{"formula": "Cl substituting for Ti at the metastable form of the coincidence interface of C54 TiSi2(001) with N-terminated TiN(111)", "case": "one solute atom per 1.38 nm², matched at 7:19 surface cells, rotated by 4.2°, TiN strained by -3.1% and -3.6%, with a the shortest axis and c the longest", "xc": "RPBE", "remark": "the same calculation in r2SCAN missed its lab check; an idealized interface, with no sites tried inside the TiN; the clean interface may be only metastable; the fracture surfaces are metastable; the host has moments that may be an artifact; the conductor would break within itself first", "Rice-Wang strengthening energy per solute atom (positive = strengthening, negative = embrittling), solute remaining on the TiSi2 surface [eV]": -5.28}
{"formula": "Cl-covered Ru(0001) (4.0 Cl atoms per nm² on the terrace)", "case": "etch step *RuO2Cl + *Cl → RuO2Cl2(g) (the Ru is an adatom, and takes Cl from the terrace), 1.01 nm² cell", "xc": "rev-vdW-DF2//r2SCAN+rVV10", "remark": "not checked against measurements; a higher saddle may lie on the way", "barrier height [eV]": 0.53, "ETS − E_products(ads) [eV]": 0.25, "overall barrier including desorption (largest rise from any state to a later one) [eV]": 5.47}
{"formula": "amorphous SiOCN network in which 11% of the atoms are hydrogen (simulation cell Si40O40N18C10H14)", "case": "one H2 molecule, at one cell's lowest site, centred 2.63 Å from the nearest atom of the undisturbed glass, closest contact H to H 2.58 Å", "xc": "r2SCAN+rVV10", "remark": "not checked against measurements; the glass is a bond-switching model", "energy of solution from the gas phase (negative if energetically favourable) [eV]": -0.14, "ZPE correction to the solution energy [eV]": 0.05}
{"formula": "the reaction Mo(N(CH3)2)* + O* → Mo(CH3NCH2)* + OH* on Mo(111)", "xc": "harmonic transition-state theory on optB88-vdW//rev-vdW-DF2", "remark": "the same calculation in rev-vdW-DF2 missed its lab check on barriers", "log10 of the site-normalized forward rate constant in s⁻¹ at unit coverages, 200 °C": 2.2, "log10 of the site-normalized forward rate constant in s⁻¹ at unit coverages, 300 °C": 4.0, "log10 of the site-normalized forward rate constant in s⁻¹ at unit coverages, 400 °C": 5.3, "log10 of the reverse rate coefficient in s⁻¹ per surface site at 300 °C, for unit coverages of the reacting species": 9.2}